DFT results

IrAlO4 (space group Cmmm); r2SCAN; atomic volume 9.8 Å³/atom
HgSbP (space group P3m1), (11-20) surface, 7.7 Å film; N12-SX; calculated direct band gap 0.714 eV
TiNaS₂, (11-20) surface slab, about 10 Å thick, with Li for the outermost Na; r2SCAN (remark: doubtful: the cells may be in different spin or electronic states, so their differences needn't come from the stated change); D(E) averaged from about 0.2 eV below to about 0.2 eV above EF 0.342 states/eV per atom
AlY₃C₃ (space group Pmma, #51), Sn_Al, 1 in 4; LDA; D(E) averaged from about 0.4 eV below to about 0.4 eV above EF 0.316 states/eV per atom